Si: silicon with 1 Sb added and 3 Si removed, in charge state +1, structure ad3db3; PBEsol; energy relative to the starting structure 0.51 eV
HfO2: monoclinic HfO2 with 4 O added, structure 8c8a4b; PBEsol; energy relative to the starting structure -0.61 eV
BN: monolayer hexagonal BN with 1 B, 1 F and 1 O added, and 2 N removed, structure 0ec253; PBEsol; energy relative to the starting structure 1.90 eV
SiC: 4H-SiC with 3 H added and 1 Si removed, in charge state +1, structure 05eeeb; PBEsol; energy relative to the starting structure -8.09 eV